Simulation summary

We ran MACE-MPA-0 (machine-learned potential) on NbOF2 in P4/mmm and found that its atomic volume is 17.3 Å³ per atom.

When SrZrO₃ in Pnma (under uniaxial strain of +2.4% in the [100] direction, other dimensions fixed) is calculated with rigid-ion Morse (force field), the total energy per atom referenced to zero strain is 6.620 meV per atom and the axial stress under uniaxial loading (tensile positive) is 6.201 GPa.

When Ru2B3 in P63/mmc is calculated with r2SCAN meta-GGA, the unit cell dimension a is 2.909 angstrom, the lattice parameter c is 12.76 angstrom, the crystallographic density Dx is 8.328 g/cm3 and the mean NN distance is 2.051 angstrom. When it is measured, a = 2.905, c = 12.81 Å (hexagonal) and the density is 8.32 g/cm³ (hexagonal, theoretical density).

We ran HSE06+D3 on Sn2PtS3Se3 in P3m1 (at 3 GPa) and found that its atomic volume is 21.2 Å³ per atom.